InGa2As3 [Cmc21] by r2SCAN+rVV10 => incompressibility 69 GPa
Tl2GeO3 [P212121] by r2SCAN => incompressibility 13 GPa
Ti6Ta2C7 [Fm-3m] by r2SCAN => incompressibility 258 GPa
Na3In2V3O12 [Ia-3d] by r2SCAN => incompressibility 78 GPa
RaAg2GeS4 [Ama2] by r2SCAN+rVV10 => incompressibility 48 GPa
Ga3GeTe2 [R3m] by r2SCAN+rVV10 => incompressibility 34 GPa
Mg2B3C3 [P63/mcm] by r2SCAN => incompressibility 186 GPa
LaRhGe [P4/nmm] by r2SCAN => incompressibility 65 GPa